Computed values

When the As–P complex (As_Ge–P_Ge) in Ge (germanium) (N↑ − N↓ equivalent to 1 μB at q = +1 and 0 μB at q = 0, higher-lying local minimum at q = 0) is calculated with HSE06 (remark: the pair isn't bound at some charges; from an extrapolated curve; such barriers missed their lab check, and real ones can be far lower), the classical capture barrier from the configuration-coordinate curves (electron capture at charge +1) is 0.12 eV.

When the Mg–W complex (Mg_Zn–W_In) in InGaZnO4 (IGZO) (P2/m) (Ga and Zn ordered in rows, charge +2, spin 1/2, on the In site with 6 O at a mean 2.19 Å, about C1 symmetry, nucleus: Zn with 4 O at 1.96 to 2.06 Å, 3.57 Å from the atom with the most spin) is calculated with PBEsol on HSE06 geometries (remark: sensitive to the k-mesh), the quadrupole coupling eQVzz/h of ⁶⁷Zn is 9.26 MHz and the net spin on the atom (in its Voronoi cell) is 0.002 electrons.